Simulation summary

crystal, symmetry, system, theory, remark, result
O vacancy with added H near the amorphous La₂O₃/amorphous SiO₂ interface, -, "within non-crystalline La₂O₃, 2.4 Å from interface no. 1", HSE06, one site in one model; a lower structure may be missing; the passivant doesn't stay bonded at the defect; an unsure charge correction; its depth differs with its charge; not checked against measurements, binding energy (positive if bound) relative to interstitial H 5.5 Å into the amorphous La2O3 (Fermi level at the VBM of amorphous La2O3) -0.03 eV
"(Ba, Nb) co-doped monoclinic HfO₂ (P21/c) with 6.25% Ba and 12.5% Nb on the cation sites", -, "unstressed, disorder represented by a single Hf₂₆Nb₄Ba₂O₆₄ quasirandom cell", HSE06 on r2SCAN+rVV10 geometries, not checked against measurements, energy relative to the polar Pca21 phase -82.2 meV per formula unit
amorphous In-Ga-Zn oxide (In:Ga:Zn = 3:2:1), -, O atom (of those within 4 Å) whose 1s level changes most at an O vacancy holding two H (charge 0), HSE06 on r2SCAN geometries, such values missed their lab check; a learned potential made the glass; some sites include a lasting rearrangement of the glass, size of the quadrupole coupling C_Q of ¹⁷O (mean over 8 sites) 3.16 MHz; size of the quadrupole coupling C_Q of ¹⁷O (lowest of 8 sites) 1.12 MHz; size of the quadrupole coupling C_Q of ¹⁷O (highest of 8 sites) 4.99 MHz; scatter (1σ) of the size of the quadrupole coupling C_Q of ¹⁷O (over 8 sites) 1.54 MHz
ordered Ga₀.₅Al₀.₅Sb, P4̄m2, "Ru incorporated on the Al sublattice (RuAl), atomically ordered alloy", HSE06, "spin-orbit coupling matters here, and is left out; less sure for a partly filled d or f shell; a charge may not be stable", transition level above valence band (-1/-2) 1.05 eV; transition level below conduction band (-1/-2) 0.04 eV
binding of the CH₂N₅⁻ anion to [Cr(CH₃N₅)(OH)(H₂O)₄]²⁺ yielding [Cr(CH₃N₅)₂(OH)₂(H₂O)₂]⁺ + H₂O in water, -, "ligand, in any protonation state: 5-aminotetrazolate", r2SCAN-D4/SMD//B3LYP-D4 with no outer waters, the same calculation in ωB97M-V/SMD missed its lab check; the method's mean absolute error on like measurements is 10.1 log units, log10 of the binding constant at 25 °C 10.9
α-Al2O3, R-3c, "Ga on Al's site next to Hf on Al's site, charge 0, spin 1/2, about C3 symmetry", PBEsol on HSE06 geometries, this charge is never the stable one, net spin on all the Al atoms 0.03 electrons; net spin on all the Ga atoms 0.31 electrons; net spin on all the Hf atoms 0.20 electrons; net spin on all the O atoms 0.47 electrons
an O vacancy with added 2 H near the interface of amorphous ZrO2 on amorphous Al2O3, -, 0.1 Å into the amorphous Al2O3 from interface 1, HSE06, one site in one model, "net spin moment (charge state +1) 1 μB; largest Hirshfeld spin of one atom, on Zr (charge state +1) 0.45 μB"
amorphous GeSe, -, "reaction Ge-Ge + H2 → Ge-H + H-Ge of one molecule with one Ge-Ge bond, lowest found in a search over such bonds", PBE0-D3(BJ) on r2SCAN+rVV10 geometries, "barely checked against measurements; a learned potential made the glass; probably about 0.2 eV too low, to judge by coupled cluster on molecules", transition-state energy (relative to the free gas and the empty glass) 0.55 eV